formula; symmetry; functional; remark; net magnetization [μ_B/atom]
hexagonal intermetallic SrNi3Ga2; P6/mmm, #191; r²SCAN; -; 0.00
T2-molybdenum borosilicide; -; r²SCAN; -; 0.00
orthorhombic Cu2ZnGeSe2S2; Pmn21, #31; HSE06+D3; -; 0.00
tetragonal potassium mercury tin telluride K2HgSnTe4; I-42m, #121; HSEsol; -; 0.00
Li3HoSb2; P-3m1; optB86b-vdW; 4f moments left out; 0.00
Er6BeS5; C2/m; r²SCAN; 4f moments left out; 0.00
orthorhombic scandium sulfide Sc4S3; Cmmm, #65; r²SCAN; -; 0.00
tetragonal intermetallic YTi2Al4; I4/mmm, #139; r²SCAN; -; 0.00
hexagonal thulium cobalt boride TmCo4B; P6/mmm, #191; r²SCAN; "4f moments left out; the magnetic order is undecided"; 0.75
Ba2InO3F; P4/nmm; r²SCAN; -; 0.00
orthorhombic magnesium zinc oxide MgZn2O3; Imm2, #44; r²SCAN; -; 0.00
tetragonal intermetallic La7Ni16; I-42m, #121; r²SCAN; -; 0.00
tetragonal intermetallic Ta4Tc; I4/m, #87; r²SCAN; -; 0.00
tetragonal calcium palladium oxide CaPd2O4; I41/a, #88; r²SCAN; -; 0.20
orthorhombic indium telluride InTe2; Cmcm, #63; r²SCAN; -; 0.00
orthorhombic barium nickel oxide BaNiO2; Cmcm, #63; r2SCAN+U; -; 0.00